Ti4SiGeW2C8 (space group Cm) by DFT-HSE06 (remark: doubtful: it includes the strain energy of another functional's geometry) -> formation energy referenced to the P3m1 phases of Ti2SiWC4 and Ti2GeWC4 -1.648 meV atom⁻¹